Calculated properties

Q: What does LAK on r²SCAN geometries give for an O atom (bonded to 1 In and 2 Zn; 3.10 Å from the defect) at an O vacancy holding two H (charge 0; as two H on metals; the missing O was bonded to 2 Ga and 1 Zn; nearest metals Zn at 1.7 Å, Ga at 2.0 Å, Ga at 2.7 Å, Zn at 2.8 Å and Zn at 3.5 Å) in amorphous InGaZnO4 of low density (5.24 g/cm³) (remark: such values missed their lab check; a learned potential made the glass; includes a lasting rearrangement of the glass)?
A: The C_Q(¹⁷O) is 3.56 MHz.